Q: What does r²SCAN give for cubic InAg<sub>2</sub>Lu (No. 225)?
A: The formation energy from the elements is -0.35 eV per atom.

Q: What does r²SCAN give for tetragonal Be<sub>2</sub>PdRh (No. 123)?
A: The formation energy from the elements is -0.67 eV per atom.